Computed values

Task: estimate the HSE06+BSE result for zinc-blende MgSe (biaxially strained by +3% in the (001) plane, cell otherwise fixed).
Answer: reflectance R at λ = 589 nm 18.22 % and index of refraction n for 589 nm light 2.489
When unstrained MgSe (phase not stated) is measured, the refractive index is 2.48 (at 589 nm).

Task: estimate the DFT-PBEsol result for CaRhO (P42/mmc) (on the lattice of CaRhN) (remark: doubtful).
Answer: reflectance R at λ = 589 nm 60.27 %, index of refraction n for 589 nm light 1.932 and absorption index k at 589 nm 3.295

Task: estimate the r2SCAN+rVV10 result for SnMoSe$_{4}$ (tin molybdenum selenide) (Cm).
Answer: reflectance R at λ = 589 nm 41.89 %, index of refraction n for 589 nm light 2.847, absorption index k at 589 nm 2.191, index of refraction n for 193 nm light 1.308 and absorption index k at 193 nm 2.449

Q: What does DFT-PBEsol give for TiAl3-type InPd$_{3}$ (+3.6% [100]/[001] shear strain)?
A: The reflectance R at λ = 589 nm is 62.98 %, the index of refraction n for 589 nm light is 2.431, the absorption index k at 589 nm is 3.807 and the absorption index k at 193 nm is 1.451.

Task: estimate the TASK result for Pd$_{3}$Au$_{3}$In$_{2}$ intermetallic (Pmmm) (-1% strain applied along the [001] axis).
Answer: reflectance R at λ = 589 nm 60.79 %, index of refraction n for 589 nm light 2.429, absorption index k at 589 nm 3.609, index of refraction n for 193 nm light 1.442 and absorption index k at 193 nm 1.729

Task: estimate the DFT-r2SCAN result for Hf4N2AsS (P-6m2) (on the lattice of Hf4C2AsS).
Answer: reflectance R at λ = 589 nm 54.62 %, index of refraction n for 589 nm light 3.063, absorption index k at 589 nm 3.239, index of refraction n for 193 nm light 1.988 and absorption index k at 193 nm 1.578

Task: estimate the DFT-PBEsol result for PbSn$_{2}$ZnTe$_{4}$ (lead tin zinc telluride) (Pmm2).
Answer: reflectance R at λ = 589 nm 66.39 %, index of refraction n for 589 nm light 4.149, absorption index k at 589 nm 4.782, index of refraction n for 193 nm light 1.204 and absorption index k at 193 nm 2.011

Task: estimate the DFT-r2SCAN result for VCrIr$_{6}$ intermetallic (P4/mmm).
Answer: reflectance R at λ = 589 nm 65.08 %, index of refraction n for 589 nm light 4.699, absorption index k at 589 nm 4.621, index of refraction n for 193 nm light 0.998 and absorption index k at 193 nm 2.285